Formula, Case, Method, Root-mean-square displacement of Cr along one axis at 0 K by r2SCAN [Å], Root-mean-square displacement of Cr along one axis at 298 K by r2SCAN [Å]
orthorhombic chromium orthovanadate, element: Cr, "harmonic phonons (r²SCAN, with PBEsol+U's Born charges)", 0.0372, 0.062